Calculated properties

| crystal | symmetry | theory | range-separation parameter μ [Å⁻¹] |
|---|---|---|---|
| Al1 As1 S1 Zn1 | Pmn21, no. 31 | a fit to the RPA's screening (on r2SCAN's bands) | 1.22 |
| Cu3 Mg2 O6 Sb1 | R-3c, no. 167 | a fit to the RPA's screening (on r2SCAN's bands) | 1.35 |
| Al3 N4 Y1 | Cm, no. 8 | a fit to the RPA's screening (on r2SCAN's bands) | 1.36 |
| Hg2 S4 Sn1 | I-42m, no. 121 | a fit to the RPA's screening (on r2SCAN's bands) | 1.22 |
| O6 Se1 Y2 | P212121, no. 19 | a fit to the RPA's screening (on r2SCAN's bands) | 1.44 |
| As3 K1 Si3 | Pbam, no. 55 | a fit to the RPA's screening (on r2SCAN's bands) | 1.15 |
| O4 Sb1 Y1 | P-1, no. 2 | a fit to the RPA's screening (on r2SCAN's bands) | 1.43 |
| Ga2 Sn1 Te1 | I-42d, no. 122 | a fit to the RPA's screening (on r2SCAN's bands) | 1.13 |
| Se1 Si1 | Pmna, no. 53 | a fit to the RPA's screening (on r2SCAN's bands) | 1.14 |
| orthorhombic CaHfO3 | Pnma | a fit to the RPA's screening (on r2SCAN's bands) | 1.44 |
| MgZn2Te3 | Cc | a fit to the RPA's screening (on r2SCAN's bands) | 1.14 |
| Cu3 Ta1 Te4 | P-43m, no. 215 | a fit to the RPA's screening (on r2SCAN's bands) | 1.24 |
| AlGeTe3 | R-3 | a fit to the RPA's screening (on r2SCAN's bands) | 1.17 |
| K2 Te3 | Cmc21, no. 36 | a fit to the RPA's screening (on r2SCAN's bands) | 1.07 |
| scheelite-type LuVO4 | I41/a, no. 88 | a fit to the RPA's screening (on r2SCAN's bands) | 1.48 |
| C1 Hf2 N4 | P-3m1, no. 164 | a fit to the RPA's screening (on r2SCAN's bands) | 1.43 |
| Al4 O8 Si1 | C2/m, no. 12 | a fit to the RPA's screening (on r2SCAN's bands) | 1.47 |
| Ag2 Be1 Si1 Te4 | I-4, no. 82 | a fit to the RPA's screening (on r2SCAN's bands) | 1.18 |
| Al2 Ca1 Se4 | Cccm, no. 66 | a fit to the RPA's screening (on r2SCAN's bands) | 1.20 |
| B1 Li3 O3 | P21/c, no. 14 | a fit to the RPA's screening (on r2SCAN's bands) | 1.40 |
| Sr6YSc(BO3)6 | R-3 | a fit to the RPA's screening (on r2SCAN's bands) | 1.43 |
| Al1 In1 O6 Zn3 | R3m, no. 160 | a fit to the RPA's screening (on r2SCAN's bands) | 1.42 |
| Ca2CdN2 | I4/mmm | a fit to the RPA's screening (on r2SCAN's bands) | 1.31 |
| Mg1 Se3 Zn2 | Imm2, no. 44 | a fit to the RPA's screening (on r2SCAN's bands) | 1.20 |
| Ca1 Nb2 O6 | Pbcn, no. 60 | a fit to the RPA's screening (on r2SCAN's bands) | 1.41 |
| Ca4OF6 | P42/nmc | a fit to the RPA's screening (on r2SCAN's bands) | 1.44 |
| YAlCO | P63mc | a fit to the RPA's screening (on r2SCAN's bands) | 1.36 |
| BaCa2Y6O12 | P-6 | a fit to the RPA's screening (on r2SCAN's bands) | 1.41 |
| pyrochlore Lu2Sn2O7 | - | a fit to the RPA's screening (on r2SCAN's bands) | 1.45 |
| α-Bi2Ti4O11 | - | a fit to the RPA's screening (on r2SCAN's bands) | 1.38 |
| La2Zr2O5S2 | I4/mmm | a fit to the RPA's screening (on r2SCAN's bands) | 1.33 |
| K4ZnBi2 | C2221 | a fit to the RPA's screening (on r2SCAN's bands) | 1.01 |